Simulation summary

formula & space group & system & method & result \\
\hline
Nb6Fe7 & R-3m & - & PBEsol+DMFT & max. long-lived d moment (PM state) 0.675 μB; largest equal-time local magnetic moment of any d shell 1.915 μB \\
Ru2Co3Ni2 & Cm & (010) surface, 3.6 Å film & PBEsol+DMFT & max. long-lived d moment (PM state) 1.004 μB; largest equal-time local magnetic moment of any d shell 1.692 μB; quasiparticle mass renormalisation 2.254 \\